| Compound | Case | Functional | Remark | Peak cross-section of the O K-edge absorption (1st of 2 peaks) [Mb] | Peak cross-section of the O K-edge absorption (2nd of 2 peaks) [Mb] |
|---|---|---|---|---|---|
| amorphous InGaZnO4 (cooled at 3 K/ps) | O atom (neighbours Ga at 1.82 Å (which has 4 O), Zn at 1.98 Å (5 O), Zn at 2.03 Å (4 O), In at 2.24 Å (6 O); 2.3 Å from the defect) at an O vacancy (charge +2; the missing O was bonded to 2 Ga and 2 Zn; nearest metals Ga at 2.1 Å, Zn at 2.2 Å, Zn at 2.3 Å, Ga at 2.3 Å and In at 3.4 Å), 1 eV broadening, energy scale calibrated to ZnO's measured peak | r²SCAN with a full core hole | not checked against measurements; a learned potential made the glass | 1.00 | 0.80 |